First-principles data

[r²SCAN] Li₅Pt (C2/m), in the PtAu₅ lattice: density of states within about 0.2 eV of the Fermi level = 0.362 states/eV per atom
[r²SCAN] NbHfCGe (P-3m1), (11-20) plane strained biaxially by -2.4%: volume = 14.7 Å³ per atom
[PBEsol] Ni₃CoGe₂ (P4mm): volume = 11.8 Å³ per atom
[HSE12] Cs₂Cd₂AsBi (P4mm) (remark: doubtful): computed smallest direct gap = 0.595 eV
[PBEsol] MoTiN₂ (R-3m): energy of formation = -1.16 eV per atom
[HSE06] Ni₂CoPtSi₈ (R-3m), pressurized to 6 GPa: volume = 13.0 Å³ per atom
[DD-RSH-CAM] C₂₀H₁₄N₂S₆ (P2₁/c), pressurized to 4.5 GPa: computed band gap = 1.65 eV
[PBEsol] RuSi₂ (P4/mmm): density = 6.144 g/cm³, mean distance to the nearest neighbour = 2.373 Å, lattice constant a = 2.848 Å, lattice constant c = 5.238 Å, mean distance from the Ru site to its 8 nearest neighbours = 2.489 Å
[r²SCAN] PtCo₄Fe (P6/mmm): density of states within about 0.2 eV of the Fermi level = 0.720 states/eV per atom, spin polarisation near the Fermi level = -64.52 %, largest spin moment on one atom = 3.068 μB, orbital moment of the most magnetic element = 0.054 μB
[PBEsol] NbZr₂CrN₄ (I-4m2), AFM stacking of FM (101) layers: net moment = 0.00 μB per atom
[r2SCAN+D3(BJ)] C₁₀H₁₂N₂Te₄ (P-1) (remark: doubtful: it includes the strain energy of another functional's geometry): energy of formation = 0.06 eV per atom
[r²SCAN] In4Pb3 (R-3m), on the lattice of In4Sn3: mean distance to the nearest neighbour = 3.013 Å, mean distance from the Pb site to its 6 nearest neighbours = 3.114 Å
[EAM (force field)] Co2PtPdNi4 (Pmm2): bulk modulus = 187 GPa
[r²SCAN] Y2Pt3PdAl2 (P3m1), -1.5% uniaxial strain along [0001]: density of states within about 0.2 eV of the Fermi level = 0.517 states/eV per atom, energy relative to the unstrained cell = 1.658 meV/atom, uniaxial stress, positive in tension = -1.884 GPa
[r²SCAN] Cs2LiVI6 (P-3m1), +1% uniaxial strain along [0001]: mean transverse strain = -0.077 %
[DD-RSH-CAM] SiH8 (I-4m2), at 1 GPa: computed band gap = 10.74 eV
[MACE-MPA-0 (machine-learned potential)] Al₄Cu₅ (I4/mmm): elastic constant C44 = 53.31 GPa, Poisson's ratio (Hill average) = 0.338, longitudinal speed of sound in a polycrystal = 5.467 km/s, transverse speed of sound in a polycrystal = 2.707 km/s, elastic Debye temperature = 381.9 K
[mTASK] NiLiC₂O₆ (R-3): net moment = 0.30 μB per atom
[mBEEF] CuAg (P4/mmm): energy of formation = 0.11 eV per atom
[B1WC] SiSn (P3m1), -2.25% biaxial strain in the (0001) plane: computed smallest direct gap = 1.520 eV
[MVS] Ti₂Al₂O₇ (C2/c), +1.5% [001] uniaxial strain: computed smallest direct gap = 4.334 eV
[PBEsol] ZnCd₆S₂Se₅ (R3m): hole mass (harmonic mean over directions) = 0.192 m_e
[LDA] AlInSe₂ (P4/mmm), in the InSbSe₂ lattice: density of states within about 0.2 eV of the Fermi level = 0.534 states/eV per atom, mean Fermi velocity = 7.158 10⁵ m/s
[PET-OMat-S+D3(BJ) (machine-learned potential)] Sr₂SeI₂ (P-3m1): bulk modulus = 20 GPa
[OFR2] CaZnGa3 (I-4m2): density of states within about 0.2 eV of the Fermi level = 0.199 states/eV per atom
[HLE16] SnCdK₂Cl₆ (R3): mean electronic relative permittivity = 2.803, long-wavelength refractive index (mean over directions) = 1.674, birefringence (extraordinary less ordinary index) = -0.013
[PET-MAD-S 1.6+D3(BJ) (machine-learned potential)] Si₂C₃ (C2/m), -1% [100] uniaxial strain: volume = 9.7 Å³ per atom
[LAK] TiPdGe (Pnma) (remark: doubtful: the average over energy may be far from the value at the Fermi level itself, and can even change the other way): density of states within about 0.4 eV of the Fermi level = 0.394 states/eV per atom
[HSE06] LiS₈ (Cm), pressurized to 3 GPa: density of states within about 0.2 eV of the Fermi level = 0.140 states/eV per atom
[SevenNet-l3i5 (machine-learned potential)] Sn₆Cu₄AuCo (P-3m1), pressurized to 10 GPa: volume = 17.8 Å³ per atom
[r²SCAN] Rb₂Sb₂TeSe₃ (P1): volume = 39.0 Å³ per atom
[PET-OMat-S (machine-learned potential)] TaRuNi₂O₆ (R3): elastic constant C44 = 103.2 GPa, Poisson's ratio (Hill average) = 0.316, longitudinal speed of sound in a polycrystal = 6.268 km/s, transverse speed of sound in a polycrystal = 3.249 km/s, elastic Debye temperature = 489.0 K